BaPdO2 (Cmcm) by r2SCAN → total magnetic moment per atom 0.00 Bohr magnetons per atom
Gd6FeBi2 (No. 189) by r2SCAN → total magnetic moment per atom 5.12 Bohr magnetons per atom
RuTaO4 (No. 65) by r2SCAN (remark: the magnetic order is undecided) → total magnetic moment per atom 0.00 Bohr magnetons per atom
niobium gallium carbide MAX phase (No. 194) by r2SCAN+rVV10 → total magnetic moment per atom 0.00 Bohr magnetons per atom
Sc3As2S (Immm) by r2SCAN → total magnetic moment per atom 0.00 Bohr magnetons per atom
sodium aluminate (No. 33) by r2SCAN+rVV10 → total magnetic moment per atom 0.00 Bohr magnetons per atom
Zn(BF4)F (No. 15) by r2SCAN+rVV10 → total magnetic moment per atom 0.00 Bohr magnetons per atom
CaPt3Al2 (No. 191) by r2SCAN → total magnetic moment per atom 0.00 Bohr magnetons per atom
Ba7PbTa32O88 (No. 149) by r2SCAN → total magnetic moment per atom 0.00 Bohr magnetons per atom
Ca3IrZn2 (No. 62) by PBEsol → total magnetic moment per atom 0.00 Bohr magnetons per atom
Zn4In2O7 (No. 194) by r2SCAN → total magnetic moment per atom 0.00 Bohr magnetons per atom
NaLaOsH6 (F-43m) by r2SCANh → total magnetic moment per atom 0.00 Bohr magnetons per atom
Ga24ReB7N32 (No. 1) by r2SCAN → total magnetic moment per atom 0.00 Bohr magnetons per atom
Ag2HgSnTe2Se2 (No. 5) by r2SCAN+rVV10 → total magnetic moment per atom 0.00 Bohr magnetons per atom
Bi2(SeO3)2(SeO4) (No. 15) by HSEsol → total magnetic moment per atom 0.00 Bohr magnetons per atom
CuIn2Se3Br (Cm) by r2SCAN → total magnetic moment per atom 0.00 Bohr magnetons per atom